Simulation summary

[r2SCANh] La16Ir15SbO48 (P-1): net moment = 0.0 μB/atom
[r2SCAN+U] Y16Ni15AlO55F (R3m): density = 5.67 g/cm³
[r²SCAN] HfCu6Al6 (Immm): density = 6.71 g/cm³, energy above competing phases = -37 meV/atom, cohesive energy = 4.28 eV/atom, states at Fermi level = 0.30 per eV per atom
[r2SCAN+rVV10] Bi3Mn2SbSeS7 (Cm): shear modulus = 17 GPa, Young's modulus = 45 GPa
[r2SCAN+U+rVV10] PdV2F12 (R-3): energy of formation = -2.5 eV/atom
[r²SCAN] Ta3Au2C2 (R-3m): mean surface energy of the equilibrium shape = 1.55 J/m², share of the equilibrium shape on its main form of face = 40 %, flatness of the equilibrium shape = 1.35, elongation of the equilibrium shape = 1, sphericity of the equilibrium shape = 0.86, formation energy of a 5 nm particle = -0.296 eV per atom
[HSE06] Cs6Ag3Ta2SbTe12 (C2/c): calculated band gap = 1.4 eV
[HSE06] Y2SiPoO4 (Pbcm): calculated least direct gap = 2.37 eV
[r²SCAN] Pd5B2(100) slab (C2/c): work function = 4.5 eV
[r²SCAN] Tl2GaCl9 (C2221): shear modulus = 2 GPa, Young's modulus = 6 GPa
[r²SCAN] NiSn4 (P3121): net moment = 0.0 μB/atom
[r2SCAN+rVV10] Al2SbAs (Pmm2), non-spin-polarized: calculated band gap = 0.8 eV